Calculated properties

Al₂Bi₂CaMn₄O₁₆Pb [Pm, no. 6] | r2SCAN+U+rVV10 | exfoliation energy 41.2 meV Å⁻² | E_exf (no vdW term) 20.2 meV Å⁻²
Te₂Zr₃ [I4/mmm, no. 139] | r2SCAN+rVV10 | exfoliation energy 27.8 meV Å⁻² | E_exf (no vdW term) 7.3 meV Å⁻²
magnesium gallium selenide [P2/m, no. 10] | r2SCAN+rVV10 | exfoliation energy 15.3 meV Å⁻²
Cl₂Co₃HgO₁₁Si₄ [Cm, no. 8] | r2SCAN+U+rVV10 | exfoliation energy 13.1 meV Å⁻²
BC₅Cu₆N₂ [P3m1, no. 156] | r2SCAN+rVV10 | exfoliation energy 44.8 meV Å⁻² | E_exf (no vdW term) 14.3 meV Å⁻²
Li4Th2Bi2Te3 [R-3m] | r2SCAN+D4 | exfoliation energy 12.1 meV Å⁻²
HO₂Tl [R3m, no. 160] | r2SCAN+rVV10 | exfoliation energy 63.6 meV Å⁻² | E_exf (no vdW term) 49.1 meV Å⁻²
bismuth telluride [P3̄1c, no. 163] | r2SCAN+D4 | exfoliation energy 11.1 meV Å⁻²